Calculated properties

Formula & Symmetry & System & Theory & Remark & Result \\
\hline
SrCo(SeO$_{4}$)$_{2}$(10-14) slab & R-3, rhombohedral & top layer O, then O and O, from the bulk band edges & r2SCAN+U & - & E$_{vac}$ − E$_{CBM}$ 4.17 eV \\
NiCo$_{2}$Nb$_{4}$Se$_{12}$ & C2/m, monoclinic & - & r2SCAN+rVV10 & - & exfoliation energy per unit area 22.5 meV/Å^2; energy of exfoliation 73 meV per atom; monolayer work function 5.42 eV; overall nucleus-to-nucleus thickness of the 2D sheet 5.18 angstrom; repeat distance per layer in the bulk 6.51 angstrom \\
α-Pt$_{2}$Si & - & isolated Co solute atom & DFT (r2SCAN) & it replaces Pt & enthalpy of solution at saturation 0.18 eV; change in volume on solute incorporation -4.6 Å³ per solute atom; solute magnetic moment 1.0 μ_B \\
GaP & - & Te$_{P}$-N$_{P}$ & DFT (r2SCAN) & - & metastable trap level E$_{t}$ − E$_{v}$ (0/+1) 1.60 eV \\
Ca$_{4}$P$_{6}$O$_{19}$ & P-1, triclinic & F$_{O}$, Wyckoff 2i, x = 0.18, y = 0.97, z = 0.44, growth conditions giving the defect its lowest formation energy & r2SCAN with HSE06 band edges & - & defect formation energy at mid-gap 1.09 eV \\
rutile SnO2 & P42/mnm & In on Sn's site next to a vacancy of O & PBE0 & at or just beyond a band edge in HSE06 & trap level E$_{t}$ − E$_{v}$ (-1/+1) 3.24 eV; trap depth E$_{c}$ − E$_{t}$ (-1/+1) 0.31 eV \\
V$_{2}$MnRu(100) slab & P4/mmm, tetragonal & top layer MnRu, then 2 V & DFT (r2SCAN) & - & WF 3.97 eV \\
Sr$_{2}$Al$_{6}$O$_{11}$ & Pnnm, orthorhombic & H$_{i}$, in the growth environment that most promotes this defect & r2SCAN with HSE06 band edges & - & charge-state +1 formation energy (E$_{F}$ at the VB maximum) -1.44 eV; charge-state 0 formation energy (E$_{F}$ at the VB maximum) 3.17 eV; charge-state -1 formation energy (E$_{F}$ at the VB maximum) 6.09 eV \\